- Cu3IrGa8 (space group Pm-3m): HSE volume per atom 16.5 Å^3/atom